When the etch step (*N)2(*NH)TiF + HF(g) + H2O(g) → (*N)2TiF2···*NH2 + H2O(g) (HF adding across the Ti-N back bond (to *NH), with H2O as the proton's relay; Ti in place of the reacting Si atom) on β-Si$_3$N$_4$(0001) surface with 6.0 NH$_2$ groups and 6.0 NH groups per nm² (1.50 nm² surface cell) is calculated with RPBE//r²SCAN+rVV10 (remark: r2SCAN+rVV10 missed its lab check on barriers; a lower path may exist), the forward barrier from the adsorbed state is 1.24 eV and the reverse barrier from an intermediate is 0.83 eV. We ran r²SCAN+rVV10 on the reaction O-SiI3* + H2O → O-SiI2(OH)* + HI (co-reactant's ligand exchange; following O-H* + SiI4 → O-SiI3* + HI; the grafted Si is bonded to one O of the surface) on low-cristobalite SiO$_2$(101) carrying 4.9 single (Q³) SiOH groups per 100 Å² (1.63 nm² supercell) (remark: this method missed its lab check on barriers) and found that its forward barrier from the adsorbed state is 0.82 eV, its E(TS) − E(separated reactants) is 0.05 eV and its reverse barrier from the adsorbed products is 1.01 eV.